When Ru diffusion along the Σ9 (221)[1-10] STGB in fcc Rh is calculated with RPBE (remark: the same calculation in r2SCAN missed its lab check), the migration barrier of the pair of substitutional Ru and a vacancy on Rh sites (along [1-10]) is 0.95 eV, the migration barrier of the pair of substitutional Ru and a vacancy on Rh sites (along [11-4]) is 0.96 eV, the migration barrier of the Ru interstitial or interstitialcy (along [1-10]) is 0.91 eV and the migration barrier of the Ru interstitial or interstitialcy (along [11-4]) is 1.25 eV.